DFT results

Q: What does DFT (LDA) give for the polar Pca2₁ phase of Hf0.25Zr0.75O2 with 3.12 cat.% Mg and compensating vacancies on 1.56% of O sites (0 GPa, one Zr24Hf7MgO63 quasirandom supercell, spatially uniform +P to −P switching, tetragonal pathway) (remark: not checked against measurements)?
A: The switching barrier Eb is 32.1 meV per formula unit, the energy of the switched state referenced to the as-built state, dopants staying on the same sites is 8.7 meV per formula unit and the spontaneous polarisation along c, taken as half the switched charge is 51.8 μC/cm².

Task: estimate the r2SCAN+rVV10 result for w-Al0.75Sc0.25N:(Ca,O) with Ca substituting 4.17% of cations and O substituting 4.17% of anions (cell relaxed to zero stress, single Al34Sc12Ca2N46O2 SQS, lowest-energy polarization inversion path found with no imposed uniformity, 48 f.u.) (remark: not checked against measurements).
Answer: switching barrier Eb 69.9 meV per formula unit

Task: estimate the DFT (r2SCAN) result for wurtzite Al0.75Sc0.25N with zirconium substituted on 6.25% of cation sites and a compensating cation-vacancy concentration of 2.08% of cation sites ((0001) epitaxial film, biaxial strain of -2%, alloy modelled by one Al32Sc12Zr3N48 SQS, spatially uniform P reversal passing through hexagonal BN-like layers) (remark: not checked against measurements).
Answer: switching barrier Eb 329.6 meV per formula unit, energy of the switched state referenced to the as-built state, dopants staying on the same sites 9.2 meV per formula unit and spontaneous polarisation along c, taken as half the switched charge 115.3 μC/cm²

Q: What does HSE06 on r2SCAN+rVV10 geometries give for Pca2₁ Hf0.5Zr0.5O2 with 6.25% Sn on the cation sites ((001) film, +2% biaxial strain, Hf15Zr15Sn2O64 SQS cell, homogeneous polarization switching with polar and spacer layers interchanged) (remark: not checked against measurements; the path passes a structure below both polar states; may be too low, as this method's own top may lie elsewhere)?
A: The switching barrier Eb is 2.8 meV per formula unit.

Q: What does HSE06 on r2SCAN+rVV10 geometries give for B4 GaN with 4.17% As occupancy of the anion site (Ga48N46As2 cell relaxed to zero stress, spatially uniform P reversal passing through the layered hexagonal configuration) (remark: not checked against measurements)?
A: The switching barrier Eb is 514.6 meV per formula unit.

Q: What does DFT-PBEsol give for the polar Pca2₁ phase of Hf0.5Zr0.5O2 with 12.5 cat.% Ga and compensating vacancies on 3.12% of O sites ((001) film, -2% biaxial strain, Hf14Zr14Ga4O62 SQS cell, homogeneous polarization switching with polar and spacer layers interchanged) (remark: not checked against measurements)?
A: The switching barrier Eb is 47.6 meV per formula unit, the energy of the switched state referenced to the as-built state, dopants staying on the same sites is 46.4 meV per formula unit and the spontaneous polarisation along c, taken as half the switched charge is 46.0 μC/cm².

Task: estimate the HSE06 on r2SCAN+rVV10 geometries result for polar orthorhombic (Pca21) HfO2 with Ba on 6.25% of the cation sites and compensating vacancies on 3.12% of the O sites ((111) film at -2% biaxial strain, one quasi-random Hf30Ba2O62 cell, uniform polarization reversal with oxygen crossing the cation planes, through Pbcm) (remark: not checked against measurements).
Answer: switching barrier Eb 136.2 meV per formula unit

Task: estimate the DFT-PBEsol result for wurtzite AlN with silicon substituted on 6.25% of cation sites and a compensating cation-vacancy concentration of 2.08% of cation sites (film orientation (0001), +2% biaxial strain, single quasi-random Al44Si3N48 supercell, lowest unconstrained path located for switching 48 formula units) (remark: not checked against measurements).
Answer: switching barrier Eb 63.0 meV per formula unit

Q: What does HSE06 on r2SCAN+rVV10 geometries give for polar orthorhombic (Pca21) ZrO2 ((101) film at 0% biaxial strain, uniform polarization reversal with oxygen crossing the cation planes, through Pbcm) (remark: not checked against measurements)?
A: The switching barrier Eb is 170.3 meV per formula unit.

Task: estimate the DFT (r2SCAN) result for wurtzite ZnO with Ca on 16.7% of the cation sites (stress-free, one quasi-random Zn40Ca8O48 cell, lowest unconstrained path found for polarization reversal in 48 formula units) (remark: not checked against measurements).
Answer: switching barrier Eb 45.4 meV per formula unit

Q: What does r2SCAN+rVV10 give for the polar Pca2₁ phase of ZrO2 with 6.25 cat.% Nd and compensating vacancies on 1.56% of O sites (uniform switching through the tetragonal structure, (111) film, ε_biax = -2%, one quasirandom Zr30Nd2O63 cell) (remark: not checked against measurements)?
A: The switching barrier Eb is 40.5 meV per formula unit, the energy of the switched state referenced to the as-built state, dopants staying on the same sites is 35.8 meV per formula unit, the spontaneous polarisation along c, taken as half the switched charge is 46.7 μC/cm² and the Ps (⊥ film plane) is 27.9 μC/cm².

Task: estimate the DFT (LDA) result for polar orthorhombic (Pca21) HfO2 with Mg on 3.12% of the cation sites and Mo on 3.12% of the cation sites (0 GPa, one Hf30MgMoO64 quasirandom supercell, spatially uniform +P to −P switching, cross-plane oxygen motion through Pbcm) (remark: not checked against measurements).
Answer: switching barrier Eb 156.8 meV per formula unit, energy of the switched state referenced to the as-built state, dopants staying on the same sites -0.5 meV per formula unit and spontaneous polarisation along c, taken as half the switched charge 68.1 μC/cm²

Task: estimate the r2SCAN+rVV10 result for Ca and Zr co-doped wurtzite AlN (8.33% and 8.33% of cation sites, respectively) (film orientation (0001), +3% biaxial strain, single quasi-random Al40Ca4Zr4N48 supercell, lowest unconstrained path located for switching 48 formula units) (remark: not checked against measurements).
Answer: switching barrier Eb 59.2 meV per formula unit

Task: estimate the r2SCAN+rVV10 result for polar orthorhombic (Pca21) HfO2 with Sc on 6.25% of the cation sites and compensating vacancies on 1.56% of the O sites ((001) film at -2% biaxial strain, one quasi-random Hf30Sc2O63 cell, uniform polarization reversal through the tetragonal structure) (remark: not checked against measurements).
Answer: switching barrier Eb 67.3 meV per formula unit, energy of the switched state referenced to the as-built state, dopants staying on the same sites 6.4 meV per formula unit and spontaneous polarisation along c, taken as half the switched charge 56.1 μC/cm²

Q: What does HSE06 on r2SCAN+rVV10 geometries give for polar orthorhombic (Pca21) Hf0.5Zr0.5O2 with Ba on 3.12% of the cation sites and Ta on 6.25% of the cation sites (stress-free, one quasi-random Zr15Hf14Ta2BaO64 cell, uniform polarization reversal with the polar and spacer layers swapping roles) (remark: not checked against measurements)?
A: The switching barrier Eb is 48.4 meV per formula unit.

Q: What does DFT (r2SCAN) give for polar orthorhombic (Pca21) ZrO2 with La on 6.25% of the cation sites and Nb on 6.25% of the cation sites ((001) film at -2% biaxial strain, one quasi-random Zr28La2Nb2O64 cell, uniform polarization reversal with oxygen crossing the cation planes, through Pbcm) (remark: not checked against measurements)?
A: The switching barrier Eb is 109.6 meV per formula unit, the energy of the switched state referenced to the as-built state, dopants staying on the same sites is 1.3 meV per formula unit and the spontaneous polarisation along c, taken as half the switched charge is 66.9 μC/cm².

Q: What does DFT (r2SCAN) give for B4 AlN with 4.17% P occupancy of the anion site (Al48P2N46 cell relaxed to zero stress, spatially uniform P reversal passing through the layered hexagonal configuration) (remark: not checked against measurements)?
A: The switching barrier Eb is 300.7 meV per formula unit, the energy of the switched state referenced to the as-built state, dopants staying on the same sites is 0.0 meV per formula unit and the spontaneous polarisation along c, taken as half the switched charge is 130.5 μC/cm².

Task: estimate the r2SCAN+rVV10 result for Zn and Ti co-doped wurtzite AlN (16.7% and 16.7% of cation sites, respectively) ((0001) epitaxial film, biaxial strain of -3%, alloy modelled by one Al32Zn8Ti8N48 SQS, spatially uniform P reversal passing through hexagonal BN-like layers) (remark: not checked against measurements).
Answer: switching barrier Eb 565.2 meV per formula unit, energy of the switched state referenced to the as-built state, dopants staying on the same sites -2.1 meV per formula unit and spontaneous polarisation along c, taken as half the switched charge 143.8 μC/cm²

Task: estimate the r2SCAN+rVV10 result for Y/H co-substituted polar orthorhombic ZrO2, Y at 3.12% of the cation sublattice and H at 1.56% of the anion sublattice (0 GPa, one Zr31YO63H quasirandom supercell, spatially uniform +P to −P switching, cross-plane oxygen motion through Pbcm) (remark: not checked against measurements).
Answer: switching barrier Eb 127.4 meV per formula unit, energy of the switched state referenced to the as-built state, dopants staying on the same sites 0.0 meV per formula unit and spontaneous polarisation along c, taken as half the switched charge 66.1 μC/cm²

Task: estimate the DFT-PBEsol result for N-substituted o-HfO2 (Pca2₁, polar) with N on 3.12% of anion sites and compensating vacancies on 1.56% of O sites ((111) orientation, 0% equibiaxial strain, Hf32O61N2 simulation cell, homogeneous P reversal via Pbcm, O traversing the metal-ion planes) (remark: not checked against measurements).
Answer: switching barrier Eb 181.8 meV per formula unit, energy of the switched state referenced to the as-built state, dopants staying on the same sites 20.0 meV per formula unit and spontaneous polarisation along c, taken as half the switched charge 67.2 μC/cm²